First-principles data

| Compound | Symmetry | System | Functional | Tensile surface stress averaged over directions [N/m] |
|---|---|---|---|---|
| C16 RhZr2 | - | (101)-oriented surface, terminated by Zr over Rh | r2SCAN | 1.8 |
| Mo5Ge3 | I4/mcm, #140 | (110)-oriented surface, terminated by half a plane of Ge over 2 Mo | r2SCAN | 3.0 |